Within PBEsol, Ge substituting for In in Y4Ru3In (P4/mmm) (1 in 4) is found to have a density of electronic states g(E) within roughly 0.4 eV on either side of the Fermi level of 0.561 states/eV per atom.
Within rMS-RPBEl, Pb substituting for In in Mg9InSn2 (P4/mmm) (1 in 4) is found to have a density of electronic states g(E) within roughly 0.4 eV on either side of the Fermi level of 0.388 states/eV per atom.